DFT results

formula	symmetry	functional	remark	bulk over shear modulus	longitudinal sound speed [km/s]	transverse sound speed [km/s]	mean sound speed [km/s]	Debye temperature [K]	minimum lattice thermal conductivity [W/(m K)]
Mg3Zr2TiN6	C2/m	r2SCAN meta-GGA	-	1.38	8.86	5.38	5.94	797	2.2
Ti₂NiRh₂CuAl₂	P4̄m2, No. 115	r2SCAN meta-GGA	metallic, and in good metals electrons carry most of the heat	2.71	6.16	3.06	3.44	429	1.2
K2ZrO3	Pnma	r2SCAN meta-GGA	-	2.01	4.98	2.72	3.04	346	0.85
FeCoNi3	Cmcm	r2SCAN meta-GGA	metallic, and in good metals electrons carry most of the heat	2.17	6.20	3.31	3.70	498	1.5